Calculated properties

formula & space group & system & functional & remark & midgap formation energy [eV] \\
\hline
wurtzite AlN & P6$_3$mc, no. 186 & Al-site Sc, under the most favorable growth conditions for the defect & r²SCAN with HSE06 band edges & - & 1.33 \\
Ag2(NO3)Br & Pnma & Ag vacancy, site 4c at 0.26 0.25 0.97, in equilibrium with the phases into which the crystal would decompose & r²SCAN with HSE06 band edges & further charges may be stable; By its imaginary polar vibration the perfect crystal would distort at 0 K, and these numbers are for the undistorted form & -0.18 \\